Computed values

With r2SCAN meta-GGA, we obtain for BaMn2SbP (I4mm) a ρ_calc of 5.41 g/cm^3, an energy relative to competing phases of 29 meV atom⁻¹ and an atomization energy per atom of 3.76 eV/atom.
Calculations on InCrO3 (R3c) with a test of r2SCAN's magnetic order (no splitting calculated) (remark: not an altermagnet) yield an average altermagnetic spin splitting (HSE06) of 0.000 eV.
Calculations on Ge2Si (C2/m) with r2SCAN meta-GGA yield a computed band gap of 0.72 eV.
Calculations on MgFe7V4O16 (P2/m) with r2SCAN meta-GGA yield a rigidity modulus of 72 GPa and a Young's modulus of 192 GPa.